First-principles data

- monoclinic Au4Ca3Ge2 (C2/m), neutral gold vacancy (V_{Au}) (9-fold site), 36-atom cell: rMS-RPBEl electronic DOS in a window of about ±0.4 eV centered on the Fermi energy 0.434 states/eV per atom
- NbRh2Al3 (P4/mmm), (110) surface, 10.4 Å film: rev-vdW-DF2 calculated band gap 0.00 eV
- orthorhombic Sn2InPd8 (Immm), neutral palladium vacancy (V_{Pd}) (next to 1 In, 7 Pd and 3 Sn), 33-atom cell: r2SCAN electronic DOS in a window of about ±0.4 eV centered on the Fermi energy 0.332 states/eV per atom
- tetragonal Cr4La2Si3GeC2 (I4mm): PBEsol net magnetic moment μ 0.08 μB per atom